At the DFT (r2SCAN) level, SrGeN (space group P4/nmm) shows a Bader volume averaged over Sr sites of 17.4 Å3, a Bader volume averaged over Ge sites of 19.9 Å3 and a Bader volume averaged over N sites of 18.4 Å3.